Computed values

triclinic Ca3 Ge4 Sc7 Si4 (P1, no. 1)
functional: GGA-PBE
D_calc: 3.68 g cm⁻³
E_compound − E_competing phases: 32 meV per atom
atomization energy per atom: 4.52 eV/atom
electronic DOS g(EF): 0.70 per eV per atom